1. CuBiSeO (P4/nmm, No. 129), -1% biaxial strain in the (110) plane: DFT-PBEsol energy relative to the unstrained structure 1.661 meV per atom, average in-plane stress (tensile positive) -1.462 GPa
2. Tb2BiO2 (I4/mmm), +3% biaxial strain in the (100) plane, other dimensions held: DFT-PBE (remark: doubtful) energy relative to the unstrained structure 12.13 meV per atom
3. ordered AlP0.75As0.25 (R3m, No. 160), +1% uniaxial strain along [11-20]: PET-OMAD-S+D3(BJ) (machine-learned potential) energy relative to the unstrained structure 0.652 meV per atom, uniaxial stress σ (positive in tension) 1.043 GPa
4. α-chromium sesquioxide, -2.25% uniaxial strain along [0001]: MACE-MPA-0 (machine-learned potential) energy relative to the unstrained structure 3.690 meV per atom, uniaxial stress σ (positive in tension) -5.232 GPa
5. B2 AuLu, +3% biaxial strain in the (001) plane: LAK (remark: doubtful) energy relative to the unstrained structure 10.50 meV per atom
6. ZrSe2 (P-3m1), -4.5% uniaxial strain along [11-20], other dimensions held: DFT (LDA) energy relative to the unstrained structure 18.50 meV per atom, uniaxial stress σ (positive in tension) -5.685 GPa
7. Ge2As2Te5 (P-3m1, No. 164), +3% uniaxial strain along [11-20], other dimensions held: rev-vdW-DF2 energy relative to the unstrained structure 6.975 meV per atom, uniaxial stress σ (positive in tension) 2.647 GPa
8. InAl3O6 (Cm), -0.5% biaxial strain in the (001) plane: SevenNet-0 (machine-learned potential) energy relative to the unstrained structure 0.508 meV per atom, average in-plane stress (tensile positive) -1.498 GPa